{"formula": "Hf3Sn2S2Se8", "sg": "P-3m1", "case": "neutral S vacancy, 45-atom cell, from the pure elements", "xc": "r2SCAN+D3(BJ)-ATM", "remark": "doubtful: it includes the strain energy of another functional's geometry", "formation enthalpy [eV]": 1.69}
{"formula": "zinc telluride", "sg": "#181", "xc": "DFT-r2SCAN", "calculated max. energy gap near E_F [eV]": 0.994, "calculated energy separation between the highest filled and lowest empty states [eV]": 0.994, "experimental value": "ZnTe (F-43m): band gap 2.26 eV (298 K)"}
{"formula": "TaNb₂VN₄", "sg": "#187", "case": "neutral Nb on the vanadium site (Nb_V), 32-atom supercell, referenced to the pure elements", "xc": "SevenNet-0 (machine-learned potential)", "formation enthalpy [eV]": -0.47}
{"formula": "(010) Pd₃Cu₂In surface", "sg": "#65", "case": "slab thickness = 6.2 Å", "xc": "DFT-HSE06", "calculated E_g [eV]": 0.00}
{"formula": "ScRhPtZn", "sg": "#216", "xc": "OFR2", "near-Fermi-level density of states (DOS, window half-width ≈ 0.4 eV) [states/eV per atom]": 0.437}
{"formula": "Sc3PtC", "sg": "Imma", "case": "neutral Sc-on-Pt antisite, 30-atom cell", "xc": "DFT-HSE06", "near-Fermi-level density of states (DOS, window half-width ≈ 0.4 eV) [states/eV per atom]": 0.485}
{"formula": "HfZr₅C₅", "sg": "#2", "case": "neutral C monovacancy (VC) (site 2 of 3), 33-atom supercell, referenced to the pure elements", "xc": "PET-OMat-S (machine-learned potential)", "formation enthalpy [eV]": 1.38}
{"formula": "Ga₂Al₂NP₃", "sg": "#1", "case": "neutral Ga monovacancy (VGa) (next to 1 N), periodic cell with 32 atoms", "xc": "DFT-r2SCAN", "remark": "doubtful: the result may have an error that comes from the set-up or the analysis", "mean radial shift ⟨Δr⟩ of the defect's first neighbours (negative if inward) [Å]": 0.246}